First-principles data

MgZn3O4(11-20) surface in R3m, 8.1 Å thick film | SevenNet-0 (machine-learned potential) | specific surface energy: 1.00 J/m^2
Cu3Al(100) surface in Pmmn, 8.3 Å thick film | LDA (remark: doubtful: it includes the strain energy of another functional's geometry) | specific surface energy: 1.69 J/m^2